Compound  Case  Theory  Length of the O-Ta bond anchoring it to the surface prior to recoil [Å]  net Bader charge of the kicked oxygen atom prior to recoil [e]  Mean Bader charge ⟨q_Ta⟩ of its bonding partners before the recoil [e]
initially bare cubic TaN(100), then modified (added O: 1.3 per nm²)  recoil ejection of O from the surface, kick along the outward normal to the O atom, which has 1 O-Ta bond to the surface and is outermost, 0.77 nm² cell at 0 K  DFT (r2SCAN)  1.73  -0.95  2.46